Crystal, Space group, Theory, Electron density-of-states effective mass [m_0], Effective density of states at the conduction band edge at 300 K [cm⁻³], gap to the next-higher conduction band [eV], Effective mass of holes [m_0], Hole density-of-states effective mass [m_0], Effective DOS Nv (T = 300 K) [cm⁻³]
KZnScS3, Cmcm, r2SCAN, 2.0, 7.3e+19, 0.07, 0.76, 1.3, 3.8e+19